Compound, Symmetry, Case, Method, Remark, Surface energy γ [J/m2]
InAl8, I4/mmm, "(001) surface, 4.0 Å film", DFT-r2SCAN, -, 0.92
Zr2TiAu (110), P4/mmm, slab thickness = 8.8 Å, EAM (force field), -, 1.32
Ag4CuAl3 (110), P2/m, slab thickness = 9.8 Å, DFT-PBEsol, -, 0.95
TaB2 (100), I4_1/amd, slab thickness = 9.5 Å, DFT-PBEsol, -, 2.83
RbGeVCl6 (11-20), P312, slab thickness = 6.5 Å, MACE-MPA-0+D3(BJ) (machine-learned potential), -, 0.18
TaMo3C2N2 (11-20), P-6m2, slab thickness = 7.2 Å, DFT-PBEsol, -, 3.26
HgZn2S2Se (11-20), R3m, slab thickness = 7.9 Å, vdW-DF3-opt1, doubtful: it includes the strain energy of another functional's geometry, 0.33
FeIr2Ni8 (110), C2/m, slab thickness = 10.3 Å, DFT-r2SCAN, doubtful, 2.77
La3FeAu, C2/m, "(010) surface, 7.7 Å film", r2SCAN+rVV10, doubtful: it includes the strain energy of another functional's geometry, 1.02
Zr3NbC2N2, R-3m, "(11-20) surface, 6.4 Å film", DFT-HSE06, doubtful: it includes the strain energy of another functional's geometry, 3.17
Sr2PtIn6, P-3m1, "(0001) surface, 12.6 Å film", DFT-PBEsol, -, 0.82
WFeIr2 (100), I4/mmm, slab thickness = 7.7 Å, DFT-PBEsol, -, 3.49